{"formula": "Si (silicon)", "case": "As–Si complex (As_Si–Si_i), net magnetization 1 μB (q = 0), 0 μB (q = -1)", "xc": "DFT (r2SCAN)", "remark": "it has rearranged away from the named sites; such values missed their lab check", "E(q = 0, Req of q = -1) − E(q = 0, Req of q = 0) [eV]": 0.10, "E(q = -1, Req of q = 0) − E(q = -1, Req of q = -1) [eV]": 0.11}
{"formula": "polar orthorhombic Hf0.5Zr0.5O2 (space group 29) with cation-site Sc at 12.5% and compensating O vacancies on 3.12% of the O sublattice", "case": "+2% biaxially strained (111) film, disorder represented by a single Hf14Zr14Sc4O62 SQS, concerted polarization flip along the tetragonal pathway", "xc": "r2SCAN+rVV10", "remark": "this method missed its lab check; the polar phase is strongly distorted; real films switch at far lower fields", "forward-switching intrinsic Ec, from the steepest gradient of the energy–polarization path [MV/cm]": 3.3, "intrinsic Ec from the steepest slope of the path (backward) [MV/cm]": 3.1}
{"formula": "GaAs (gallium arsenide)", "case": "substitutional Sn impurity at the As site (SnAs), charge 0, spin 1/2, about C1 symmetry, nucleus: As with 4 Ga at 2.45 to 2.48 Å, 3.98 Å from the atom with the most spin", "xc": "hybrid DFT (HSE06)", "remark": "probably depends on the cell's size; sensitive to the k-mesh", "atomic spin population (Voronoi partitioning) [electrons]": 0.051, "site-projected net spin of s character (PAW sphere) [electrons]": 0.001, "p-orbital spin population in the atom's PAW sphere [electrons]": 0.030}
{"formula": "α-cristobalite SiO2(101) surface with 4.9 single silanol groups per nm²", "case": "band of the Si-O stretch of OH bonded to Si (mixed with the motion of the slab's own bonds; the lower in wavenumber of 2 such; one mode per cell) at the reacting site before the step O-HfCl3* + HCOOH → O-HfCl2(O2CH)* + HCl (earlier: HfCl4 binds at O-H and loses Cl as HCl), in-plane cell area of 1.6 nm²", "xc": "rev-vdW-DF2", "remark": "such values missed their lab check in r2SCAN+rVV10", "band position (harmonic approximation) [cm⁻¹]": 903}
{"formula": "baddeleyite-type hafnia", "case": "interstitial W atom (W_i), net magnetization 0 μB (q = +2), 1 μB (q = +1)", "xc": "DD-r2SCAN", "remark": "a lower electronic state was found; the host also self-traps holes; such values missed their lab check", "vertical photoluminescence energy for hole capture at charge +1 [eV]": 3.01, "vertical excitation energy from the VBM to the defect level, initial charge state +2 [eV]": 5.78}
{"formula": "bare β-Si3N4 (0001) surface", "case": "Pt atom (in C8H12Pt; bonded to 3 C, and to N of the surface) of reacted Pt(MeCp)Me3 (split into C9H15Pt (on N and Si) and H (on N)), at a coverage of 0.67/nm²", "xc": "PBEsol ΔSCF on r2SCAN+rVV10 geometries", "remark": "not checked against measurements; the surface is metastable, as it has a lower form; other products may be lower; less sure for a transition metal in a compound", "core-level Pt 4f7/2 binding-energy shift (relative to Pt bonded to 8 C in gaseous Pt(MeCp)Me3) [eV]": -0.09}
{"formula": "interstitial H near the interface of SiO2 on GaN(1-100)", "case": "3.5 Å into the amorphous SiO2 from interface 2, bonded to 1 O at charge +1, bonded to 1 Si at charge -1", "xc": "hybrid DFT (HSE06)", "remark": "one site in one model; one charge is only metastable; its depth differs with its charge; this method missed its lab check", "(+1/0) charge transition level above the VBM of GaN [eV]": 4.60, "trap level (+1/0) below EC of GaN [eV]": -1.39, "(+1/0) charge transition level above the a-SiO2 VBM [eV]": 5.76, "(+1/0) charge transition level below the CBM of amorphous SiO2 [eV]": 1.71}
{"formula": "TS2 (aqueous Sn–O cleavage by HF2⁻, Sn(OH)3-OSn(OH)3 cluster model of SnO2)", "case": "no further explicit waters, etchant at 1 mol/L, a path on which the metal first binds the new group; at this point: Sn-F forms", "xc": "B3LYP-D4/C-PCM", "length of the Sn–O bond to the leaving group [Å]": 1.945, "imaginary frequency magnitude [cm⁻¹]": 68, "forming Sn–F bond distance [Å]": 3.065, "∠(incoming group···central atom–leaving group) [deg]": 87}
{"formula": "reaction Ru(PhEt)(chd)* → Ru(cyclo[C(CHCH3)CHCHCHCHCH])(chd)* + H* on Ru(0001) precovered with 7.5 CO per nm²", "case": "1.59 nm² cell, PhEt: ethylbenzene, chd: 1,3-cyclohexadiene", "xc": "harmonic transition-state theory on r2SCAN+rVV10//rev-vdW-DF2", "remark": "the same calculation in rev-vdW-DF2 missed its lab check on clean surfaces' barriers; the barrier may be too high, as the path starts above the reactants' lowest state; any barrier to entering the layer is left out; may be too fast, as any rise to the separated fragments isn't counted", "log10 of the reactive sticking probability at 300 °C, assuming no blocking by the layer": 0.0}
{"formula": "YAG garnet", "case": "substitutional Ag impurity at the Al site (AgAl), at the 16a Wyckoff position with 6 O nearest neighbours, average distance 1.92 Å", "xc": "DD-RSH-CAM", "remark": "less sure for a partly filled d or f shell; the host's gap may be too wide", "double acceptor level (−/2−) above Ev [eV]": 4.55, "double acceptor level (−/2−) below Ec [eV]": 3.53}
{"formula": "a-In–Ga–Zn–O with cation ratio In:Ga:Zn = 3:1:2", "case": "In atom (bonded to 6 O; 3.86 Å from the defect) at an O vacancy holding one H (charge -1; as H on metal; the missing O was bonded to 1 In and 2 Zn; nearest metals Zn at 1.8 Å, Zn at 2.0 Å, In at 2.1 Å, In at 3.3 Å and Ga at 3.4 Å)", "xc": "HSE06 on r2SCAN geometries", "remark": "such values missed their lab check, which had only other elements; a learned potential made the glass; it may ionize in a larger cell; metals trap two of the electrons, and in HSE06 such forms are almost never as stable as charge +1", "QCC C_Q for In-115 [MHz]": -126}
{"formula": "a-In–Ga–Zn–O with cation ratio In:Ga:Zn = 10:1:1", "case": "In atom (neighbours O at 2.07, 2.09, 2.13, 2.16 and 2.17 Å; nearest metal Zn at 3.21 Å; 2.67 Å from the defect) at interstitial H (charge +1; as a hydroxyl; nearest metals In at 2.7 Å, In at 2.7 Å, In at 2.9 Å, Zn at 3.1 Å and In at 3.1 Å)", "xc": "HSE06 on r2SCAN geometries", "remark": "such values missed their lab check, which had only other elements; a learned potential made the glass; the sign means little, as η is near 1", "QCC C_Q for In-115 [MHz]": -62, "quadrupolar asymmetry parameter ηQ": 0.95}